compound & symmetry & system & method & remark & substitutional energy [eV] \\
\hline
ScTiSi & P4/nmm, no. 129 & tantalum at the titanium position (Ta$_{Ti}$), 1 of 8 replaced & GGA-PBEsol & - & 0.19 \\
epsilon-GaSe & - & lead at the selenium position (Pb$_{Se}$) (site 2 of 2), 1 of 16 replaced & GGA-PBEsol & doubtful: it includes the strain energy of another functional's geometry & 2.51 \\
full-Heusler MnCo$_2$Ge & - & copper at the germanium position (Cu$_{Ge}$), 1 of 8 replaced & r²SCAN & - & 1.96 \\
TaS2 & R-3m & Al substituting for Ta, 1 in 8 & r2SCAN+D3(BJ) & - & 0.56 \\
Al$_7$N$_4$P$_3$ & Cm, no. 8 & oxygen at the phosphorus position (O$_{P}$) (site 3 of 3), 1 of 6 replaced & MACE-MPA-0 (machine-learned potential) & - & -3.99 \\
Nb$_4$SnC$_2$P & P-6m2, no. 187 & bismuth at the tin position (Bi$_{Sn}$), 1 of 4 replaced & optB88-vdW & doubtful: it includes the strain energy of another functional's geometry & 0.76 \\
AgIn$_3$As$_2$Te$_2$ & P-4m2, no. 115 & tin at the indium position (Sn$_{In}$) (next to 2 As and 2 Te), 1 of 12 replaced & r²SCAN & doubtful & 0.95 \\
Ag3Sn & Pm-3m & Cd substituting for Ag, 1 in 24 & r2SCAN+rVV10 & - & -0.01 \\